bilayer of α-In2Se3-type In2Te3 (fourfold side up) on α-In2Se3-type In2Te3 (fourfold side down) in AbBcA AbCcA stacking, sites lettered from the bottom, anions in capitals; rev-vdW-DF2 (remark: not checked against measurements; a layer's own planes slip at some shifts, so it may keep its form only by symmetry; a layer's own planes begin to slip between the stable stackings; sensitive to the choice of valence shells); E − E(AbBcA BcAaB) 167.12 meV per unit cell